Computed values

Compound & Space group & System & Theory & Remark & Theoretical shear strength at the first true-stress peak [GPa] & Engineering shear strain at peak shear stress [%] \\
\hline
aluminum nitride AlN & P6$_3$mc & ordered substitutional alloy with B occupying 1/6 of the Al sites, wurtzite, charge-neutral Al$_5$BN$_6$ supercell, space group P31m, (10$\bar{1}$0)[$\bar{1}$2$\bar{1}$0] shear, other stress components relaxed & RPBE & not checked against measurements; earlier instabilities weren't tested; the crystal gives way abruptly & 18.9 & 21 \\